Calculated properties

hexagonal BCNa (P-6m2, hexagonal) was studied in GGA-PBEsol, where its average electron effective mass equals 0.33 m_0.
A free-standing 2D crystal of hexagonal NiO2 (P63mc, hexagonal) (1-layer) was studied in optPBE-vdW, where its average electron effective mass equals 1.04 m_0.
monoclinic Al2InP3 (Cc, monoclinic) was studied in TASK (remark: doubtful), where its average electron effective mass equals 0.34 m_0.
orthorhombic ordered Ba0.5Sr0.5Sn2O3 (Amm2, orthorhombic) was studied in GGA-PBEsol, where its average electron effective mass equals 0.17 m_0.